Simulation summary

We ran r²SCAN+rVV10 on the point defect V_Zn⁰ in Zr₂MnZn (space group P4/mmm) (32-atom cell, chemical potentials of the pure elements) and found that its formation energy is 1.62 eV. When the point defect Nᵢ⁰ in Ta₃Ti₂VC₆ (space group P1̄) (periodic cell with 24 atoms) is calculated with rMS-RPBEl, the DOS near EF (about ±0.4 eV) is 0.330 states/eV per atom.